Formula; Space group; Theory; Elastic constant C44 [GPa]; Poisson's ratio from the Hill-averaged bulk and shear moduli; Isotropic aggregate V_P [km/s]; Polycrystalline shear wave velocity [km/s]; Debye characteristic temperature from elastic data [K]
Mg4BiSe2Cl; I4/mmm; MACE-MPA-0 (machine-learned potential); 23.30; 0.277; 4.158; 2.311; 269.2